Calculated properties

r²SCAN ΔSCF predicts that the Y_Hf–Zr_Hf center in monoclinic HfO2 (space group #14) (charge -1, atom: O with 1 Zr at 1.99 Å, 1 Hf at 2.08 Å and 1 Y at 2.17 Å, 2.0 Å from the defect) (remark: such values missed their lab check) has an oxygen 1s core-electron binding energy minus its value at the same site in the defect-free lattice of -0.55 eV, an O 1s core-level shift with respect to the site-averaged pristine bulk value of -0.80 eV, an O 1s BE shift due to initial-state effects, relative to the same lattice site in the pristine bulk of -0.52 eV and a final-state contribution to the O 1s core-level shift relative to the same site in the perfect crystal of -0.03 eV.